Relaxed structures from a DFT study of these cases:
- cleavage on the (001) plane of Pt2Si (I4/mmm)
- the (001) surface of Pt2Si (I4/mmm)

They can include metastable forms, forms that only their symmetry keeps from distorting, and reference structures, such as a clean host or a free molecule. Many lattices were held, and may come from another functional. Learned potentials proposed many of the starting structures, and made any amorphous part.

A slab (12 Pt and 6 Si atoms), relaxed in r2SCAN with the first 6 atoms held:
18
Lattice="3.943 0 0 0 3.943 0 0 0 28.9" pbc="T T F"
Pt 0 1.971 12.209
Pt 1.972 3.942 12.209
Si 1.972 1.971 13.698
Pt 0 1.971 15.188
Pt 1.972 3.942 15.188
Si 0 3.942 16.678
Pt 0.012 1.971 6.354
Pt 1.984 3.942 6.354
Si 1.981 1.971 7.703
Pt 0.006 1.971 9.273
Pt 1.977 3.942 9.273
Si 0.003 3.942 10.713
Pt 3.94 1.971 18.166
Pt 1.97 3.942 18.166
Si 1.967 1.971 19.672
Pt 3.937 1.971 21.185
Pt 1.965 3.942 21.185
Si 3.937 3.942 22.581

A slab (24 Pt and 12 Si atoms), relaxed in r2SCAN with the first 12 atoms held:
36
Lattice="3.943 -3.943 0 3.943 3.943 0 0 0 28.9" pbc="T T F"
Pt 3.943 -1.972 12.209
Pt 1.972 0 12.209
Pt 5.915 0 12.209
Pt 3.943 1.972 12.209
Si 1.972 -1.972 13.698
Si 1.972 1.972 13.698
Pt 3.943 -1.972 15.188
Pt 1.972 0 15.188
Pt 5.915 0 15.188
Pt 3.943 1.972 15.188
Si 0 0 16.678
Si 3.943 0 16.678
Pt 3.943 -1.972 6.356
Pt 1.972 0 6.356
Pt 5.915 0 6.356
Pt 3.943 1.972 6.356
Si 1.972 -1.972 7.705
Si 1.972 1.972 7.705
Pt 3.943 -1.972 9.274
Pt 1.972 0 9.274
Pt 5.915 0 9.274
Pt 3.943 1.972 9.274
Si 0 0 10.713
Si 3.943 0 10.713
Pt 3.943 -1.972 18.166
Pt 1.972 0 18.166
Pt 5.915 0 18.166
Pt 3.943 1.972 18.166
Si 1.972 -1.972 19.672
Si 1.972 1.972 19.672
Pt 3.943 -1.972 21.184
Pt 1.972 0 21.184
Pt 5.915 0 21.184
Pt 3.943 1.972 21.184
Si 0 0 22.582
Si 3.943 0 22.582

A slab (24 Pt and 12 Si atoms), relaxed in r2SCAN with the first 10 atoms held:
36
Lattice="3.943 -3.943 0 3.943 3.943 0 0 0 30.4" pbc="T T F"
Pt 3.943 -1.971 13.698
Pt 1.972 0.001 13.698
Pt 5.915 0.001 13.698
Pt 3.943 1.972 13.698
Si 0 0.001 15.188
Si 3.943 0.001 15.188
Pt 3.943 -1.971 16.678
Pt 1.972 0.001 16.678
Pt 5.915 0.001 16.678
Pt 3.943 1.972 16.678
Si 1.972 -1.971 6.638
Pt 3.992 -1.971 7.802
Pt 1.972 0.049 7.802
Pt 5.915 -0.048 7.802
Pt 3.895 1.972 7.802
Si 0 0.001 9.215
Si 3.943 0.001 9.215
Pt 3.942 -1.971 10.747
Pt 1.972 0 10.747
Pt 5.915 0.002 10.747
Pt 3.944 1.972 10.747
Si 1.972 -1.971 12.211
Si 1.972 1.972 12.203
Si 1.972 -1.971 18.174
Si 1.972 1.972 18.165
Pt 3.944 -1.971 19.629
Pt 1.972 0.002 19.629
Pt 5.915 0 19.629
Pt 3.942 1.972 19.629
Si 0 0.001 21.161
Si 3.943 0.001 21.161
Pt 3.895 -1.971 22.574
Pt 1.972 -0.048 22.574
Pt 5.915 0.049 22.574
Pt 3.992 1.972 22.574
Si 1.972 1.972 23.738

A slab (24 Pt and 12 Si atoms), relaxed in r2SCAN with the first 12 atoms held:
36
Lattice="3.943 0 0 0 7.8861 0 0 0 28.9" pbc="T T F"
Pt 1.972 0 12.209
Pt 0 1.972 12.209
Pt 1.972 3.943 12.209
Pt 0 5.915 12.209
Si 1.972 1.972 13.698
Si 1.972 5.915 13.698
Pt 1.972 0 15.188
Pt 0 1.972 15.188
Pt 1.972 3.943 15.188
Pt 0 5.915 15.188
Si 0 0 16.678
Si 0 3.943 16.678
Pt 1.972 0 6.367
Pt 0 1.972 6.367
Pt 1.972 3.943 6.367
Pt 0 5.915 6.367
Si 1.972 1.972 7.707
Si 1.972 5.915 7.707
Pt 1.972 0 9.28
Pt 0 1.972 9.276
Pt 1.972 3.943 9.28
Pt 0 5.915 9.276
Si 0 0 10.713
Si 0 3.943 10.713
Pt 1.972 0 18.166
Pt 0 1.972 18.166
Pt 1.972 3.943 18.166
Pt 0 5.915 18.166
Si 1.972 1.972 19.675
Si 1.972 5.915 19.675
Pt 1.972 0 21.187
Pt 0 1.972 21.183
Pt 1.972 3.943 21.187
Pt 0 5.915 21.183
Si 0 0 22.579
Si 0 3.943 22.579

A slab (24 Pt and 12 Si atoms), relaxed in r2SCAN with the first 10 atoms held:
36
Lattice="3.943 0 0 0 7.8861 0 0 0 30.4" pbc="T T F"
Pt 1.972 0.002 13.699
Pt 0.001 1.973 13.699
Pt 1.972 3.945 13.699
Pt 0.001 5.916 13.699
Si 0.001 0.002 15.188
Si 0.001 3.945 15.188
Pt 1.972 0.002 16.678
Pt 0.001 1.973 16.678
Pt 1.972 3.945 16.678
Pt 0.001 5.916 16.678
Si 1.972 5.916 6.541
Pt 1.972 0.062 7.765
Pt 0.001 1.973 7.792
Pt 1.972 3.884 7.765
Pt 0.001 5.916 7.804
Si 0.001 0.066 9.203
Si 0.001 3.88 9.203
Pt 1.972 0.002 10.733
Pt 1.972 3.944 10.733
Pt 0.001 5.916 10.69
Pt 0.001 1.973 10.787
Si 1.972 1.973 12.214
Si 1.972 5.916 12.198
Si 1.972 1.973 18.162
Si 1.972 5.916 18.178
Pt 1.972 0.002 19.643
Pt 0.001 1.973 19.59
Pt 1.972 3.944 19.643
Pt 0.001 5.916 19.686
Si 0.001 0.066 21.173
Si 0.001 3.88 21.173
Pt 1.972 0.062 22.612
Pt 0.001 1.973 22.584
Pt 1.972 3.884 22.612
Pt 0.001 5.916 22.572
Si 1.972 5.916 23.835
